| Crystal | Symmetry | System | Functional | Result |
|---|---|---|---|---|
| AgPS | Pnma, No. 62 | (011) surface plane, Ag-terminated, with P beneath | r2SCAN meta-GGA | outer atoms move out from slab middle (Ag) -0.56 Å |
| Ba4Bi2O | I4mm | (110) surface, ending in half a plane of Ba over Ba2Bi2O | r2SCAN+rVV10 | outer atoms move out from slab middle (Ba) -0.23 Å |
| NASICON Ti$_2$(PO$_4$)$_3$ | - | (11$\bar{2}$0) surface plane, terminated by 4 O, with P and 2 P beneath | r2SCAN meta-GGA | outer atoms move out from slab middle (O) 0.01 Å |
| barium scandium bismuth sulfide (BaSc$_2$Bi$_2$S) | P4/mmm, No. 123 | (100) surface plane, terminated by half a plane of ScBi$_2$, with BaScS beneath | r2SCAN+rVV10 | outer atoms move out from slab middle (Sc) -0.16 Å; outer atoms move out from slab middle (Bi) -0.32 Å |
| TaVO5 | P4/n | (100) surface, ending in O over O and TaVO | r2SCAN meta-GGA | outer atoms move out from slab middle (O) -0.04 Å |
| Th2S3-type Ti2O3 | Pnma | (100) surface, ending in O over Ti | r2SCAN+U | outer atoms move out from slab middle (O) 0.65 Å |
| strontium magnesium copper phosphide (Sr$_3$Mg$_2$Cu$_2$P$_4$) | P$\bar{3}$m1, No. 164 | (10$\bar{1}$1) surface plane, Cu-terminated, with P, Sr, Mg and P beneath | r2SCAN meta-GGA | outer atoms move out from slab middle (Cu) -0.54 Å |
| PtAsP | P2$_1$3, No. 198 | (210) surface plane, P-terminated, with P and 2 Pt beneath | r2SCAN meta-GGA | outer atoms move out from slab middle (P) -0.13 Å |